First-principles data

formula & space group & system & theory & remark & result \\
\hline
pristine Cu(111) & - & reaction HfI4 → HfI3* + I* at a full inhibitor layer of acetic acid (bound by AcOH → C2H3O2* + ½ H2; 6.7 per nm²), 1.48 nm² of surface per supercell & optB88-vdW//r2SCAN+rVV10 & not checked against measurements; the inhibitors move aside, over an unknown barrier & reaction energy before product desorption, relative to the separated reactants -1.82 eV \\
gaseous CrO2Cl⁻ & - & triplet, anion of: chlorodioxochromium & PBE0-D3(BJ)//ωB97X-D3(BJ) & the singlet is spin-contaminated, so the true gap is probably about twice this & electronic energy of the singlet state with respect to the triplet state 0.35 eV \\
the aqueous cleavage of the Si-H bond of Si(OSiH3)(SiH3)2-H (a cluster model of silicon's native oxide) by OH⁻ & - & 3 further explicit waters, etchant at 1 mol/L, associative path & r2SCAN-D4/SMD//B3LYP-D4 & this method missed its lab check; rough, as its top isn't a saddle & activation free energy at 25 °C (largest rise from the reactants or any earlier minimum) 35.3 kJ mol⁻¹; log10 of the Eyring rate constant per bond (s⁻¹) at 25 °C and 1 M etchant 6.6 \\
TiHI3* → TiI3* + H* step on the Al-terminated γ-TiAl(110) slab & - & - & harmonic transition-state theory on rev-vdW-DF2 & this method missed its lab check on barriers & log10(kf/s⁻¹) at 200 °C 9.8; log10(kf/s⁻¹) at 300 °C 10.3; log10(kf/s⁻¹) at 400 °C 10.7; lg(k_rev/s⁻¹) at 300 °C, site-normalised, unit coverages 9.0 \\
δ-TiN & - & migration of the C_{N}–V_{N} pair, path: the lowest for long-range travel & PBEsol & a rival form or path lies close; not checked against measurements & lowest eigenvalue of the saddle-point elastic dipole tensor relative to the orientation-averaged ground state (positive for lattice expansion) -8.8 eV; intermediate principal value of the saddle-point elastic dipole tensor relative to the orientation-averaged ground state (positive = expansive) 6.1 eV; max. principal value of the migration dipole tensor, transition state minus orientational average of the ground state (> 0 for expansion) 25.5 eV \\
β-ZrF4(100) bearing one additional ZrF4 unit & - & reaction Zr(acac)2* + 2 F* → ZrF2(acac)2(g) at the added Zr atom (originally bonded to 6 F), periodic surface cell, 1.54 nm² in area & rev-vdW-DF2//r2SCAN+rVV10 & not checked against measurements & E_des of the etch product 2.27 eV \\
Br⁻ production by DEA to gas-phase MoCl2Br2 with MoCl2Br as the neutral fragment & - & - & B2GP-PLYP-D3(BJ)//ωB97X-D3(BJ) & not checked against measurements & thermodynamic threshold (T = 0 K) -0.24 eV \\
Ta(NMe2)5 adsorbed on α-cristobalite SiO2(101) with 2.4 OSiMe3 and 2.4 OH per nm² & - & adsorbed as the whole molecule, 0.61 per square nanometre & HSE06-D3//r2SCAN+rVV10 & not checked against measurements; one of several forms of this termination & adsorption energy, defined as E(adsorbate/surface) − E(surface) − E(free adsorbate) -0.75 eV \\
clean Si(100)-p(2×2) surface with asymmetric dimers & - & Cl atom (bonded to Si, and to Si of the surface) of intact adsorbed Si2Cl6, adsorbed at a surface density of 0.85 × 10¹⁴ per cm² & r2SCAN+rVV10 & at best metastable, as a reacted form is lower & Cl-Si bond distance 2.34 Å; d(Cl–Si_surf) 2.24 Å; height z (z = 0 at the top heavy atom of the adsorbate-free surface) 1.7 Å \\
OH(ads) → H(ads) + O(ads) on Mo(110) with 8.0 O atoms per nm² preadsorbed & - & slab area 1.12 × 10⁻¹⁴ cm² per cell & r2SCAN+rVV10//rev-vdW-DF2 & the same calculation in rev-vdW-DF2 missed its lab check on clean surfaces' barriers; the layer rearranges into a higher form than its reference, and a lower one may exist & barrier height from the adsorbed reactant to the transition state 1.22 eV; reverse activation barrier from the separately adsorbed products 1.88 eV; transition-state energy relative to that on the clean surface, both referenced to the gas phase 0.76 eV \\
Na adatom defect in free-standing monolayer InSe & - & - & r2SCAN+rVV10 & depends on the cell's size; not checked against measurements & binding energy of the free neutral atom to the sheet (positive if bound) 1.52 eV \\
bare Ru(0001) & - & O atom (in O2Ru; bonded to Ru, and to Ru of the surface) of reacted RuO4 (split into O2Ru (on Ru) and 2 × O (on Ru)), coverage 0.99 per nm² & r2SCAN+rVV10 & other products may be lower & O-Ru bond distance 1.80 Å; d(O–Ru_surf) 2.00 Å; height z (z = 0 at the top heavy atom of the adsorbate-free surface) 2.0 Å \\
aqueous cleavage of the Si-N bond of Si(OH)3-NH2 (a cluster model of silicon nitride) by water (helped by NH4⁺) & - & microsolvated by 3 extra waters, 1 mol/L etchant, associative route & r2SCAN-D4/SMD//B3LYP-D4 & this method missed its lab check; ωB97M-V's Si-N barriers are far below those from measured etch rates & activation free energy at 25 °C (largest rise from the reactants or any earlier minimum) 21.1 kJ mol⁻¹; log10 of the Eyring rate constant per bond (s⁻¹) at 25 °C and 1 M etchant 9.1 \\
slab model of the monoclinic HfO2 (100) surface (P21/c, free-standing, 6 cation layers) & - & double-sided NH3 adsorption, 2 per side per 27 Å² cell & r2SCAN+rVV10 & not checked against measurements & mean surface M–(μ_1-NH3) distance 2.32 Å; average q_Bader of surface NH3 bound to 1 cation 0.05 e; average bond length d_avg of surface O coordinated to 2 metal atoms 2.04 Å; average Bader charge of 2-fold coordinated surface O -1.29 e; average bond length d_avg of surface O coordinated to 4 metal atoms 2.22 Å; average Bader charge of 4-fold coordinated surface O -1.36 e \\
clean gold (111) surface & - & ordered monolayer of the thiol C6HF5S (R-SH → RS* + ½ H2, R = pentafluorophenyl), grafting density 3.92 molecules/nm², 2 per simulation cell & rev-vdW-DF2 & this kind of calculation missed its lab check; without the metal adatoms that real thiolates bind; such changes were mostly too negative; without the herringbone reconstruction & work function change upon coating 0.32 eV \\
h-BN & P63/mmc & cerium on the boron site (Ce_{B}), growth conditions chosen to minimise the dopant's formation energy, chemical potentials of -1.67 eV (Ce) and -0.91 eV (B) referenced to the elements & r2SCAN+rVV10 with HSE06 band edges & not converged with the cell's size; not checked against measurements & defect formation energy ΔHD,q (q = +1, EF = EV) 2.09 eV; defect formation energy ΔHD,q (q = 0, EF = EV) 4.64 eV; defect formation energy ΔHD,q (q = -1, EF = EV) 9.27 eV; defect formation energy ΔHD,q (q = -2, EF = EV) 14.79 eV; formation energy with the Fermi level at midgap 4.64 eV \\